Calculated properties

CaPtCuGa2 (space group I-4m2), neutral Cu vacancy, 25-atom cell by GGA-PBEsol => N(E) within ~0.4 eV of E_F 0.475 states/eV per atom
ScGaAl intermetallic (space group P-6m2) by OFR2 => N(E) within ~0.4 eV of E_F 0.368 states/eV per atom
Hf3Ti2NbCoSb2 (space group Amm2) by GGA-PBEsol => N(E) within ~0.4 eV of E_F 0.746 states/eV per atom, Hill shear modulus 74.45 GPa, polycrystalline Young's modulus (Hill) 190.0 GPa, highest Γ-point phonon frequency of the simulation cell 240.4 cm-1, Hf3Ti3CoSb2–Hf3Nb3CoSb2 mixing energy (P-62m endmembers as reference) -5.749 meV per atom, ν_H 0.276
Hf2CoSi2 (space group C2/m), Ge substituting for Si (next to 3 Co, 5 Hf and 1 Si), 1 in 12 by r2SCAN meta-GGA => N(E) within ~0.4 eV of E_F 0.561 states/eV per atom
RuPt intermetallic (space group C2/m), Pd atom occupying a Pt lattice site, 1 in 18 by r2SCAN meta-GGA => N(E) within ~0.4 eV of E_F 0.970 states/eV per atom
D019 MoCo3 (space group P63/mmc) by TM => N(E) within ~0.4 eV of E_F 0.843 states/eV per atom, spin polarisation near the Fermi level 2.96 %, highest spin magnetic moment among all atomic sites 0.486 Bohr magnetons
Hf7ZrN8 (space group P-1), neutral N vacancy (site 1 of 4), 32-atom cell by HSE06 hybrid DFT => N(E) within ~0.4 eV of E_F 0.263 states/eV per atom
NiAl2O4 (space group Fd-3m) by r²SCAN+rVV10 (remark: doubtful: the run may have ended in a false, metastable or unconverged electronic or spin state) => N(E) within ~0.4 eV of E_F 0.426 states/eV per atom, spin polarisation near the Fermi level -100 %